Simulation summary

compound  case  method  remark  isotropic part of the nitrogen-14 hyperfine tensor [MHz]  nitrogen-14 anisotropic hyperfine parameter (A∥ − a)/2 [MHz]
aluminium nitride (AlN)  defect pair of a germanium atom occupying an aluminum lattice site and a germanium atom occupying an aluminum lattice site (Ge(Al)–Ge(Al)), charge +1, spin 1/2, about Cs symmetry, nucleus: N with 3 Al at 1.87 to 1.91 Å and 1 Ge at 1.96 Å, 1.96 Å from the atom with the most spin  r²SCAN on HSE06 geometries  this charge is never the stable one; in a test radical the isotropic part was over 25% off the all-electron value  66.2  6.08